bare Mo(110) slab, reaction HexSH → C6H13S* + H* (by S-H scission; HexSH = hexanethiol), 1.12 nm² supercell, gas pressure 10 Pa by transition-state theory on rev-vdW-DF2//r²SCAN+rVV10 (remark: this method missed its lab check on sticking probabilities; an upper limit; no saddle was found) => log10 of the reaction probability per collision (250 °C) 0.0